compound  system  method  remark  log10(k$_{rev}$/s⁻¹) at 300 °C, per site at unit coverages
dissociation of adsorbed HCOOH into adsorbed COOH and H on CO-precovered Ru(0001) (5.9 CO per nm²)  lateral cell area: 1.02 nm²  harmonic transition-state theory on RPBE//rev-vdW-DF2  the barrier may be too high, as the path starts above the reactants' lowest state  4.3
CH$_2$CHCHC* dissociation to CHCHCHC* and H* on NiSi(010) with mixed Ni/Si termination (indexed with b < a < c)  -  harmonic transition-state theory on RPBE//rev-vdW-DF2  the surface itself rearranges  5.9